First-principles data

Calculations on the V_Zn[0] defect (site 1 of 2) in ordered Cd0.25Zn0.75Se (Pmm2, #25) (32-atom cell) with r2SCAN+rVV10 (remark: doubtful: the moment doesn't fit the electron count, so bands are partly filled on this k-mesh) yield a net spin moment of the cell of 0.889 μB and a largest spin moment on one atom of 0.161 μB.
Calculations on Hf substituting for Ni in ilmenite NiTiO3 (R-3) (1 in 8) with rVV10+U (remark: not the ground state) yield a net spin moment of the cell of 12 μB and a largest spin moment on one atom of 1.797 μB.
With OFR2, we obtain for the Fe_Co defect (next to 9 Co and 3 Ru) in Co5Ni3Ru2 (P3m1, #156) (20% Fe) (remark: doubtful) a net spin moment of the cell of 9.555 μB.
Calculations on Mn substituting for Mg in orthorhombic MgGeN2 (Pna21) (1 in 8) with r2SCAN+rVV10 yield a net spin moment of the cell of 5 μB and a largest spin moment on one atom of 4.116 μB.
Calculations on a neutral As vacancy (site 1 of 4) in In2PAs (P3m1) (48-atom cell) with PBEsol (remark: doubtful) yield a net spin moment of the cell of 0.245 μB and a largest spin moment on one atom of 0.020 μB.
With MS2, we obtain for the V_P[0] defect (site 1 of 2) in AsIn3P2 (P63mc, #186) (36-atom cell) (remark: doubtful) a net spin moment of the cell of 0.132 μB and a largest spin moment on one atom of 0.016 μB.
With r2SCAN+D3(BJ), we obtain for Al substituting for Sn (next to 6 S) in Sn2S3Se (P3m1) (1 in 8) (remark: doubtful) a net spin moment of the cell of 0.001 μB and a largest spin moment on one atom of 0.000 μB.
Calculations on the As_Se defect in Al2BaS2Se2 (Cccm, #66) (25% As) with PBEsol yield a net spin moment of the cell of 1 μB and a largest spin moment on one atom of 0.368 μB.
With TASK, we obtain for the V_As[0] defect (site 2 of 3) in Al4As3Ga2Sb3 (Pm, #6) (24-atom cell) (remark: doubtful) a net spin moment of the cell of 0.333 μB and a largest spin moment on one atom of 0.041 μB.
With r2SCAN+rVV10, we obtain for the V_F[0] defect (next to 1 Ni and 1 Y) in F8NiY2 (C2/m, #12) (33-atom cell) a net spin moment of the cell of 5 μB and a largest spin moment on one atom of 1.754 μB.
Calculations on P substituting for Se in Cs2Cd2OSe2 (C2/m) (1 in 8) with vdW-DF2 yield a net spin moment of the cell of 1.001 μB and a largest spin moment on one atom of 0.266 μB.
With vdW-DF-cx, we obtain for the V_As[0] defect (site 1 of 5) in ordered Ga0.75Al0.25P0.375As0.625 (Pm, #6) (32-atom cell) (remark: doubtful) a net spin moment of the cell of 0.159 μB and a largest spin moment on one atom of 0.035 μB.